an adlayer of CO on Si-terminated Mo5Si3(110), 1.01 nm² cell | optB88-vdW//rev-vdW-DF2 (remark: not checked against measurements; a forced packing, past saturation) | mean energy of adsorption per adsorbed species at 12.9 nm⁻² (more negative = stronger binding, zero = unbound): -0.73 eV | mean energy of adsorption per adsorbed species at 14.9 nm⁻² (more negative = stronger binding, zero = unbound): -0.57 eV
α-cristobalite SiO2(101) with a surface NH2 density of 4.9 nm⁻², band of the antisymmetric C-H stretch of CH3 bonded to Si (6 modes per cell) at the reacting site after the step N-H* + SiMe3(NMe2) → N-SiMe3* + HNMe2, supercell cross-section 1.6 nm² | rev-vdW-DF2 (remark: not checked against measurements; one of several forms of this termination; the product may have lower forms) | infrared band strength per cell for out-of-plane polarisation: 21 km/mol
in-plane Al-vacancy migration at the Σ3(111)[1-10] symmetric tilt GB in RhAl (CsCl type) | DFT-r2SCAN (remark: not checked against measurements) | segregation energy relative to the same defect in bulk RhAl (negative = favourable): -0.71 eV
an adlayer of Me-amd on Si-terminated CoSi2(111), 1.49 nm² cell, Me-amd: N,N'-dimethylacetamidinate | optB88-vdW//rev-vdW-DF2 (remark: not checked against measurements) | average formation energy per adsorbate at a coverage of 0.7 nm⁻², relative to gas-phase CH4, NH3 and H2: 2.88 eV | average formation energy per adsorbate at a coverage of 1.3 nm⁻², relative to gas-phase CH4, NH3 and H2: 3.01 eV | average formation energy per adsorbate at a coverage of 2.0 nm⁻², relative to gas-phase CH4, NH3 and H2: 3.07 eV | average formation energy per adsorbate at a coverage of 2.7 nm⁻², relative to gas-phase CH4, NH3 and H2: 3.17 eV | average formation energy per adsorbate at a coverage of 3.4 nm⁻², relative to gas-phase CH4, NH3 and H2: 3.31 eV
an interstitial O2 molecule in amorphous In2O3, at a site beside a void where it rests at charge 0 as a triplet O2 molecule, with O bonded to no metal, and O bonded to no metal | DFT-HSE06 (remark: a learned potential made the glass; not checked against measurements, and a related check on crystals missed; one site in one model) | effective correlation energy U: 0.61 eV
interstitial O in a stack of amorphous HfO2 between TiN(111) electrodes with 5.2 more O per nm², 1.3 Å from the electrode's outer plane at interface 2, 8.6×10¹³ per cm² | LAK (remark: one site in one model; the defect moves or rebonds away from this site; includes a wider rearrangement of the stack; not checked against measurements) | defect formation energy at the electrode Fermi level, referenced to O2 molecules: -6.76 eV
the reaction AlH2F* → AlHF* + H* on Al-terminated RuAl(100) | optB88-vdW//rev-vdW-DF2 (remark: the same calculation in rev-vdW-DF2 missed its lab check) | intrinsic activation energy of the surface step, from the adsorbed reactant: 1.05 eV | transition-state level on the energy profile, with the gas-phase reactant as zero: -1.33 eV
zinc-blende GaP (F-43m), Ge on Ga's site, with the pure elements as reservoirs | r2SCAN with HSE06 band edges (remark: not checked against measurements) | defect formation energy with EF halfway between the VBM and CBM: 1.34 eV | stable charge state q at midgap EF: 1 e
polar orthorhombic (Pca21) Hf0.5Zr0.5O2 with Ti on 12.5% of the cation sites, stress-free, one quasi-random Hf14Zr14Ti4O64 cell, lowest unconstrained path found for polarization reversal in 32 formula units | DFT (LDA) (remark: not checked against measurements; may be too low; the saddle is unconfirmed) | energy barrier to polarisation reversal, ΔEb: 38.3 meV per formula unit
amorphous SrTiO3, reaction Sr-O + H2O → Sr-OH + H-O of one molecule with one Sr-O bond, at one 2.59 Å bond picked as typical, with the attacked Sr bonded to 7 O, and the leaving O to 1 Ti and 3 Sr at angles of 106°, 110° and 118° to the bond, at the transition state | r2SCAN+rVV10 (remark: a learned potential made the glass; other bonds change too; the attacked bond doesn't fully break) | imaginary frequency ωi of the unstable mode in an otherwise rigid glass: 286 cm-1 | Sr–O distance for the scissile bond (attacked to departing atom): 2.75 Å | distance from the molecule-derived O to the attacked Sr site: 2.77 Å | separation between the incoming molecule's O and the transferred H: 1.19 Å | separation between the departing oxygen and the hydrogen being transferred: 1.24 Å
gaseous Mo(C2H4)(CO)5 | PBE0-D3(BJ) | molecular dipole moment: 2.74 D | E(HOMO): -6.65 eV | calculated HOMO/LUMO gap, ΔEH-L: 5.07 eV | zero point energy: 251.8 kJ/mol | S°(298 K): 503 J/(mol K) | harmonic vibrational frequency of the most intense IR band: 2070 cm-1
Al/Ir-terminated IrAl(110) with adsorbed AlH2F | detailed balance with unit sticking on optB88-vdW//rev-vdW-DF2 (remark: the same calculation in rev-vdW-DF2 missed its lab check on binding energies; a bond is so stretched that an adsorbate may be little more than its pieces) | desorption rate constant at 200 °C, log10(k/s⁻¹): -17.9 | desorption rate constant at 300 °C, log10(k/s⁻¹): -12.0 | desorption rate constant at 400 °C, log10(k/s⁻¹): -7.8
single Se atom adsorbed on a suspended 2H-WSe2 monolayer | DFT-HSE06 | most stable charge state for EF at midgap: 0.00 e | sole stable charge state: 0.00 e
a Si dangling bond (backed by two O and one Si) near the interface of SiO2 on Si(111), 1.4 Å into the amorphous SiO2 from interface 1, total charge 0, reaction: Si• + NH3 → Si-NH2 + H | DFT-r2SCAN (remark: one path at one site in one model; the released atom ends up bonded, not free; an end point may not be fully relaxed; more than one step, with one saddle converged; the path dips below its end; not checked against measurements) | barrier height for the reverse reaction: 0.94 eV
SiBr3CH3 adsorbed on the Si-terminated (10-11) surface of hexagonal MoSi2 | rev-vdW-DF2 (remark: this method missed its lab check) | adsorption energy E_ads (negative = bound): -0.56 eV | formation energy w.r.t. CH4(g) + SiH4(g) + HBr(g) + H2(g): -2.80 eV
TiSi (Pnma), (111) surface, outer planes as cut: Ti/Si/Ti/Si at depths of 0.0/0.3/0.4/1.0 Å, axes: 6.5 × 3.6 × 5.0 Å | RPBE//rev-vdW-DF2 (remark: not checked against measurements) | γ_surf: 2.12 J/m²